3C-silicon carbide in F-43m, (110) plane strained biaxially by +2.25%, remaining dimensions unchanged
functional: PET-OMAD-S (machine-learned potential)
elastic strain energy: 17.34 meV atom⁻¹
average in-plane stress (σ_xx + σ_yy)/2 (tensile > 0): 11.44 GPa

Sc2AlN3 in P-3m1, uniaxial strain ∥ [11-20]: +1%
functional: DFT (PBEsol)
elastic strain energy: 1.155 meV atom⁻¹
uniaxial tensile stress (negative in compression): 3.754 GPa

Rb2KAsF6 in Fm-3m, +2.25% shear strain between [001] and [110]
functional: DFT (PBEsol)
elastic strain energy: 0.106 meV atom⁻¹
tangential stress: 0.067 GPa

CuInGeSe4 in I-4, under biaxial strain of +1% in the (001) plane
functional: r2SCAN meta-GGA
elastic strain energy: 0.513 meV atom⁻¹
average in-plane stress (σ_xx + σ_yy)/2 (tensile > 0): 0.365 GPa